Simulation summary

r2SCAN-D4//ωB97X-D3(BJ) gives the gas-phase dissociative electron attachment e⁻ + MoCp(CO)2 → Mo(CO)2⁻ + Cp (remark: not checked against measurements) a thermodynamic threshold energy at 0 K of 2.82 eV.
r2SCAN-D4//ωB97X-D3(BJ) predicts that the precursor complex in the gas-phase ligand metathesis of InCl3 with AlH(CH3)2 giving InHCl2 and Al(CH3)2Cl (total electron spin 0) (remark: not checked against measurements) has a H − H(separated reactants) at 298 K of -108.0 kJ/mol.